Calculated properties

clean monoclinic HfO2(-111) slab, N atom (in C9H24HfN3; bonded to 2 C and Hf, and to Hf of the surface; one of 2 alike) of the adsorbed product of the step Hf(NEtMe)4 → Hf(NEtMe)3* + NEtMe*, 0.76 nm⁻² coverage by HSE06 ΔSCF on r2SCAN+rVV10 geometries (remark: not checked against measurements; the product may have lower forms) → binding-energy offset of the N 1s photoemission line from that of N bonded to one Hf and 2 C in Hf(NMeEt)4 gas 0.56 eV
m-ZrO2(-111)-supported Ru_6 cluster (bare support), unreacted with the surface by rev-vdW-DF2 (remark: the same calculation in r2SCAN+rVV10 missed its lab check; the flat form isn't level) → energy of the heaped or upright form less the flat-lying form -1.86 eV
nitrogen-doped SiGe (F-43m) with a dopant concentration of 8.7×10²⁰ atoms/cm³ (3.7% of the germanium replaced), ordered alloy phase, neutral dopant superlattice, r2SCAN cell parameters of the undoped host, 3m symmetry at the dopant, SOC excluded by r²SCAN (remark: not checked against measurements; another form is close in energy, and other methods may prefer it; other states lie between the host-like edges) → energy separation of filled and empty bands in the doped crystal at the calculated k-points 0.012 eV
bare W(110), Cl atom (bonded to B, and to W of the surface; one of 3 alike) of intact adsorbed BCl3, coverage 0.88 per nm² by r2SCAN on r2SCAN+rVV10 geometries (remark: at best metastable, as a reacted form is lower) → ground-state Bader charge of Cl -0.67 e, Cl Bader charge (core-hole state, incl. hole charge) -0.09 e, adsorbate's uptake of Bader electrons in response to core ionisation (overstates the charge transfer) 0.56, range (max − min) of Cl 2p3/2 shifts over like atoms in the initial-state approximation 0.09 eV
gaseous SbCl3(NCMe), NCMe: acetonitrile by PBE0-D3(BJ) → Sb-Cl bond distance, center to ligand 2.351 angstrom, Sb-N bond distance, center to ligand 2.984 angstrom, partial charge on the central Sb from IAO population analysis 1.11 e, atoms-in-molecules (AIM) charge of the central Sb atom 1.66 e
bare Ru(0001), reaction [C6H4N3]H* + Hf(NMe2)4 → [C6H4N3]Hf(NMe2)3* + HNMe2 (Hf(NMe2)4 = tetrakis(dimethylamido)hafnium) at a full inhibitor layer of benzotriazole (bound by benzotriazole → C6H5N3*; 1.9 per nm²), 1.57 nm² cell by optB88-vdW//r2SCAN+rVV10 (remark: not checked against measurements) → ΔE_r for forming the adsorbed products from the non-interacting reactants -1.47 eV, overall energy change of reaction from isolated reactants to isolated products -1.19 eV
lanthanum and silicon co-doped monoclinic Hf0.5Zr0.5O2 (P21/c) on 12.5% and 6.25% of cation sites respectively, with 3.12% of O sites vacant for charge compensation, fully relaxed Hf13Zr13La4Si2O62 supercell, one special quasi-random structure by r2SCAN+rVV10 → effective coordination number of Si 4.0, average bond distance of Si to its bonded neighbors 1.664 angstrom, effective coordination number of O 2.9, average bond distance of O to its bonded neighbors 2.077 angstrom
CH4 adsorbed on Ni-terminated δ-Ni2Si(100) (axes b < a < c) by optB88-vdW//rev-vdW-DF2 (remark: the same calculation in rev-vdW-DF2 missed its lab check) → adsorbate binding energy (negative = attractive) -0.26 eV
carbon-doped oxide (SiCOH) with one CH3 for every three Si (amorphous Si30C10O55H30 model), reaction Si-CH3 + NH3 → Si-NH2 + CH4 of one molecule with one Si-CH3 bond, one representative site, d(Si–C) = 1.83 Å, attacked Si bound to 3 O + 1 C, leaving C to 3 H + 1 Si, ∠Si–C–X = 110°, 111°, 111° by transition-state theory on r2SCAN+rVV10 (remark: not checked against measurements; the glass is a bond-switching model; may be several orders of magnitude too high; no tunnelling or back reaction) → log10 of the first-order rate constant in s⁻¹ at 25 °C for a molecule adjacent to the bond -29.1, log₁₀ k_eff (effective rate per bond in s⁻¹, equilibrium with 1 bar gas, 25 °C) -29.4
4H-SiC, missing carbon atom, C(k) site, total magnetization 0 μ_B (q = 0) and 1 μ_B (q = -1) by r²SCAN (remark: a lower electronic state was found; one charge is never the lowest (negative U); the carrier changes its orbital on the way; from an extrapolated curve; such barriers missed their lab check, and real ones can be far lower) → classical electron-capture energy barrier from the crossing of the configuration-coordinate curves, initial charge 0 0.03 eV
MoI4 on the Mo/Si-terminated (110) surface of tetragonal MoSi2 by RPBE//rev-vdW-DF2 (remark: the same calculation in rev-vdW-DF2 missed its lab check on binding energies) → Gibbs adsorption energy within the harmonic approximation at 200 °C and 10 Pa -2.28 eV, Gibbs adsorption energy within the harmonic approximation at 300 °C and 10 Pa -1.98 eV, Gibbs adsorption energy within the harmonic approximation at 400 °C and 10 Pa -1.67 eV
one Cu atom on free-standing pristine graphene, at 6% biaxial tension, where it lands, in a periodic sheet of 72 atoms by r2SCAN+rVV10 → vacuum level on the atom's side minus Fermi level 4.44 eV